Simulation summary

Mo2WSeS5, sheet by GGA-PBEsol (remark: doubtful: the cell and its end members may not have kept one structure) => ΔE_mix vs. isostructural 2D Mo₃SeS₅ and 2D W₃SeS₅ -1.998 meV atom⁻¹